Simulation summary

- cubic antiperovskite Sr3PbO: HSE06 with spin-orbit coupling narrowing of HSE06's band gap by spin-orbit coupling 0.15 eV, band gap by HSE06 without spin-orbit coupling 0.15 eV
- AgAuSe (space group C2/m): HSE06 with spin-orbit coupling narrowing of HSE06's band gap by spin-orbit coupling 0.00 eV